Computed values

one-shot HSE06 on r²SCAN+rVV10 orbitals and geometries gives a substrate-free HfO2 film 6 cation layers thick, cut parallel to the (001) plane of the non-polar Pbcn crystal (orientation given for a 4.9 × 5.7 × 5.2 Å bulk cell, each surface carrying 2 adsorbed H2O per 28 Å²) (remark: not checked against measurements; sensitive to the arrangement of H; the k-mesh can miss a band edge) a two-surface average ionization energy (IE) of 7.84 eV, a mean electron affinity of the two faces of 1.30 eV and a computed band gap (counting any surface states) of 6.54 eV.